DFT results

When tetragonal LaFe₄B₄ in P4₂/n, No. 86 is calculated with r²SCAN, the mean Bader basin volume (La) is 18.9 Å³, the mean Bader basin volume (Fe) is 10.5 Å³ and the mean Bader basin volume (B) is 9.7 Å³.
When NpO2Cl2 in Pnma is calculated with r²SCAN, the energy above hull is 0.0 meV/atom, the cohesive energy is 4.93 eV/atom, the density is 5.27 g/cm³ and the formation energy with spin-orbit coupling is -2.417 eV/atom.
We ran r²SCAN on triclinic Y₃TaO₇ in P1̄, No. 2 and found that its electrons per atom (filled shells, Y 4d) is 1.1, its band centre from the valence band top (filled shells, Y 4d) is -2.32 eV, its electrons per atom (filled shells, Ta 5d) is 2.3, its band centre from the valence band top (filled shells, Ta 5d) is -3.74 eV, its electrons per atom (filled shells, O 2p) is 4.9 and its band centre from the valence band top (filled shells, O 2p) is -1.91 eV.
We ran r²SCAN+rVV10 on tetragonal HgGe₂S₄ in I4/m, No. 87 and found that its energy above hull is 79 meV/atom, its cohesive energy is 3.29 eV/atom, its density is 4.20 g/cm³ and its formation energy with spin-orbit coupling is -0.250 eV/atom.